First-principles data

gaseous MnCp(CO)(NH3) (name: ammine(carbonyl)(cyclopentadienyl)manganese) was studied in ωB97M-V//ωB97X-D3(BJ) (remark: a ground state's spin is unsure), where its electronic energy of the quintet relative to the triplet equals 0.13 eV.